Simulation summary

HfTiPd2Ge4 [P4mm] by MACE-MPA-0 (machine-learned potential) (remark: without LO-TO splitting) -> highest optical phonon frequency at Γ 223 1/cm
monoclinic GaAlBSb$_{3}$ [Cc, no. 9], P1 ordering, 71% unlike pairs by HSE06 hybrid DFT -> CBM effective mass 0.27 m_0